DFT results

Calculations on Hf4Fe3Pt (P4/mmm) with MACE-MPA-0 (machine-learned potential) yield an elastic constant C44 of 52.59 GPa, a Poisson's ratio (Hill average) of 0.338, a longitudinal speed of sound in a polycrystal of 3.797 km/s, a transverse speed of sound in a polycrystal of 1.878 km/s and an elastic Debye temperature of 248.1 K.
Calculations on LuCu6N8 (Fm-3m) with DFT (PBEsol) yield an elastic constant C44 of 31.58 GPa, a largest spin moment on one atom of 0.183 μB, a Poisson's ratio (Hill average) of 0.428, a longitudinal speed of sound in a polycrystal of 5.482 km/s, a transverse speed of sound in a polycrystal of 1.943 km/s and an elastic Debye temperature of 284.0 K.
Calculations on Sn3Cu2AgS8 (No. 166) with PET-OMat-S (machine-learned potential) yield an elastic constant C44 of 6.79 GPa, a Poisson's ratio (Hill average) of 0.367, a longitudinal speed of sound in a polycrystal of 3.913 km/s, a transverse speed of sound in a polycrystal of 1.792 km/s and an elastic Debye temperature of 213.9 K.
With MACE-MPA-0 (machine-learned potential), we obtain for TiGe2O6 (P-31m) an elastic constant C44 of 142.3 GPa, a Poisson's ratio (Hill average) of 0.255, a longitudinal speed of sound in a polycrystal of 8.280 km/s, a transverse speed of sound in a polycrystal of 4.745 km/s and an elastic Debye temperature of 729.8 K.
With SevenNet-l3i5 (machine-learned potential), we obtain for FeCo3Cd4 (P4/mmm) (remark: doubtful: it relaxed to a cell whose proportions differ from the given one's by over 8%) an elastic constant C44 of 71.30 GPa, a Poisson's ratio (Hill average) of 0.385, a longitudinal speed of sound in a polycrystal of 4.378 km/s, a transverse speed of sound in a polycrystal of 1.896 km/s and an elastic Debye temperature of 253.9 K.
Calculations on LiAlSnPbO6 (R3) with MACE-MPA-0 (machine-learned potential) yield an elastic constant C44 of 63.63 GPa, a Poisson's ratio (Hill average) of 0.225, a longitudinal speed of sound in a polycrystal of 5.517 km/s, a transverse speed of sound in a polycrystal of 3.287 km/s and an elastic Debye temperature of 477.6 K.
Calculations on GeTa4C4Sn (No. 82) with PET-OMat-S (machine-learned potential) yield an elastic constant C44 of 14.99 GPa, a Poisson's ratio (Hill average) of 0.445, a longitudinal speed of sound in a polycrystal of 3.862 km/s, a transverse speed of sound in a polycrystal of 1.213 km/s and an elastic Debye temperature of 161.7 K.
With PET-OMat-S (machine-learned potential), we obtain for TaB3 (R-3m) an elastic constant C44 of 89.87 GPa, a Poisson's ratio (Hill average) of 0.287, a longitudinal speed of sound in a polycrystal of 6.709 km/s, a transverse speed of sound in a polycrystal of 3.666 km/s and an elastic Debye temperature of 585.4 K.
Calculations on VIn4 (No. 229) with r2SCAN meta-GGA yield an elastic constant C44 of 40.62 GPa, a largest spin moment on one atom of 1.033 μB, a Poisson's ratio (Hill average) of 0.247, a longitudinal speed of sound in a polycrystal of 4.094 km/s, a transverse speed of sound in a polycrystal of 2.373 km/s and an elastic Debye temperature of 267.2 K.
Calculations on Rb3K2AuSb2 (No. 166) with PET-OMAD-S (machine-learned potential) yield an elastic constant C44 of 4.28 GPa, a Poisson's ratio (Hill average) of 0.295, a longitudinal speed of sound in a polycrystal of 2.468 km/s, a transverse speed of sound in a polycrystal of 1.331 km/s and an elastic Debye temperature of 132.2 K.
With PET-OMat-S (machine-learned potential), we obtain for Co3Ga2In2 (No. 166) an elastic constant C44 of 33.66 GPa, a Poisson's ratio (Hill average) of 0.337, a longitudinal speed of sound in a polycrystal of 4.514 km/s, a transverse speed of sound in a polycrystal of 2.240 km/s and an elastic Debye temperature of 301.3 K.
With PET-OMat-S (machine-learned potential), we obtain for Zr3Pt2NiSi3 (No. 156) (in the Ti3Pt2NiSi3 lattice) an elastic constant C44 of 87.84 GPa, a Poisson's ratio (Hill average) of 0.341, a longitudinal speed of sound in a polycrystal of 6.220 km/s, a transverse speed of sound in a polycrystal of 3.059 km/s and an elastic Debye temperature of 403.8 K.
With PET-OMat-S (machine-learned potential), we obtain for In6Se3S2 (No. 166) an elastic constant C44 of 17.32 GPa, a Poisson's ratio (Hill average) of 0.306, a longitudinal speed of sound in a polycrystal of 3.153 km/s, a transverse speed of sound in a polycrystal of 1.668 km/s and an elastic Debye temperature of 186.3 K.
With PET-OMat-S (machine-learned potential), we obtain for Cu6In2SnSb (No. 187) an elastic constant C44 of 15.39 GPa, a Poisson's ratio (Hill average) of 0.405, a longitudinal speed of sound in a polycrystal of 3.580 km/s, a transverse speed of sound in a polycrystal of 1.433 km/s and an elastic Debye temperature of 185.4 K.
With PET-MAD-S 1.6 (machine-learned potential), we obtain for tetragonal zircon BiVO4 (I41/amd) an elastic constant C44 of 36.42 GPa, a Poisson's ratio (Hill average) of 0.355, a longitudinal speed of sound in a polycrystal of 5.098 km/s, a transverse speed of sound in a polycrystal of 2.415 km/s and an elastic Debye temperature of 333.6 K.
With MACE-MPA-0 (machine-learned potential), we obtain for SiTe3 (No. 123) an elastic constant C44 of 7.04 GPa and a Poisson's ratio (Hill average) of 0.323.
With MACE-MPA-0 (machine-learned potential), we obtain for LaTlSe2 (No. 166) an elastic constant C44 of 17.98 GPa, a Poisson's ratio (Hill average) of 0.274, a longitudinal speed of sound in a polycrystal of 3.062 km/s, a transverse speed of sound in a polycrystal of 1.708 km/s and an elastic Debye temperature of 176.4 K.
With Stillinger-Weber (force field), we obtain for Cd3ZnSe2Te2 (No. 160) an elastic constant C44 of 21.99 GPa, a Poisson's ratio (Hill average) of 0.290, a longitudinal speed of sound in a polycrystal of 3.764 km/s, a transverse speed of sound in a polycrystal of 2.048 km/s and an elastic Debye temperature of 220.5 K.
Calculations on BaMgSi (No. 194) with r2SCAN meta-GGA yield an elastic constant C44 of 29.39 GPa, a Poisson's ratio (Hill average) of 0.190, a longitudinal speed of sound in a polycrystal of 4.718 km/s, a transverse speed of sound in a polycrystal of 2.918 km/s and an elastic Debye temperature of 306.0 K.
Calculations on MgPt4PdSb (No. 123) with MACE-MPA-0 (machine-learned potential) yield an elastic constant C44 of 64.88 GPa, a Poisson's ratio (Hill average) of 0.340, a longitudinal speed of sound in a polycrystal of 4.064 km/s, a transverse speed of sound in a polycrystal of 2.003 km/s and an elastic Debye temperature of 259.2 K.
Calculations on InSbSeTe2 (R3m) with PET-OMAD-S+D3(BJ) (machine-learned potential) yield an elastic constant C44 of 21.83 GPa and a Poisson's ratio (Hill average) of 0.325.
Calculations on In2CoNiSb2 (No. 160) with MACE-MPA-0 (machine-learned potential) yield an elastic constant C44 of 40.59 GPa, a Poisson's ratio (Hill average) of 0.298, a longitudinal speed of sound in a polycrystal of 3.898 km/s, a transverse speed of sound in a polycrystal of 2.092 km/s and an elastic Debye temperature of 254.8 K.
With PET-OMat-S (machine-learned potential), we obtain for MgLa2TaO6 (R-3) an elastic constant C44 of 62.23 GPa, a Poisson's ratio (Hill average) of 0.296, a longitudinal speed of sound in a polycrystal of 5.737 km/s, a transverse speed of sound in a polycrystal of 3.090 km/s and an elastic Debye temperature of 437.4 K.
Calculations on In4NAs3 (No. 156) (in the In4NP3 lattice) with PET-OMat-S (machine-learned potential) yield an elastic constant C44 of 15.54 GPa, a Poisson's ratio (Hill average) of 0.392, a longitudinal speed of sound in a polycrystal of 4.246 km/s, a transverse speed of sound in a polycrystal of 1.792 km/s and an elastic Debye temperature of 209.9 K.
Calculations on Sc2V2SiGe (I4mm) with PET-OMat-S (machine-learned potential) yield an elastic constant C44 of 70.63 GPa and a Poisson's ratio (Hill average) of 0.304.
With PET-MAD-S 1.6 (machine-learned potential), we obtain for PbSn4Te5 (No. 166) an elastic constant C44 of 35.72 GPa, a Poisson's ratio (Hill average) of 0.271, a longitudinal speed of sound in a polycrystal of 3.142 km/s, a transverse speed of sound in a polycrystal of 1.761 km/s and an elastic Debye temperature of 181.7 K.
With PET-MAD-S 1.6 (machine-learned potential), we obtain for Sr4BaS5 (No. 87) an elastic constant C44 of 26.09 GPa, a Poisson's ratio (Hill average) of 0.234, a longitudinal speed of sound in a polycrystal of 5.049 km/s, a transverse speed of sound in a polycrystal of 2.975 km/s and an elastic Debye temperature of 320.3 K.
Calculations on CsCdBiBr6 (P-31c) with PET-MAD-S 1.6 (machine-learned potential) yield an elastic constant C44 of 5.92 GPa, a Poisson's ratio (Hill average) of 0.353, a longitudinal speed of sound in a polycrystal of 2.262 km/s, a transverse speed of sound in a polycrystal of 1.077 km/s and an elastic Debye temperature of 104.0 K.
Calculations on Ga2AlAs2Bi (P3m1) with r2SCAN meta-GGA yield an elastic constant C44 of 27.72 GPa, a Poisson's ratio (Hill average) of 0.254, a longitudinal speed of sound in a polycrystal of 4.350 km/s, a transverse speed of sound in a polycrystal of 2.499 km/s and an elastic Debye temperature of 279.9 K.
With PET-OMat-S (machine-learned potential), we obtain for MnFe2In (No. 123) an elastic constant C44 of 73.53 GPa and a Poisson's ratio (Hill average) of 0.308.
Calculations on aluminum diboride (No. 191) with MACE-MPA-0 (machine-learned potential) yield an elastic constant C44 of 29.89 GPa, a Poisson's ratio (Hill average) of 0.369, a longitudinal speed of sound in a polycrystal of 10.30 km/s, a transverse speed of sound in a polycrystal of 4.696 km/s and an elastic Debye temperature of 775.3 K.
Calculations on Sr2RuZnO6 (I4/m) with DFT (PBEsol) yield an elastic constant C44 of -15.17 GPa and a largest spin moment on one atom of 1.058 μB.